First-principles data

With DFT-r2SCAN, we obtain for monoclinic ordered Cd₀.₇₅Zn₀.₂₅S (Cm) (under uniaxial strain of +2.4% in the [100] direction) a calculated direct gap E_g,dir of 1.656 eV. With PW91, we obtain for cubic ordered Zn₀.₅Cd₀.₅Ga₂O₄ (F4̄3m) (-4.5% (001) biaxial strain) a calculated direct gap E_g,dir of 2.139 eV. Measurements on unstrained Li2ZnSnSe4 (monoclinic, Pc) find a band gap of 1.87 eV. Calculations on Li2ZnSnSe4 (I-4) (+1% biaxial strain in the (001) plane) with DFT-HSE06 yield a calculated direct gap E_g,dir of 2.408 eV. With DFT-PBEsol, we obtain for thortveitite (scandium pyrosilicate) (+2% (001) biaxial strain) a calculated direct gap E_g,dir of 4.351 eV.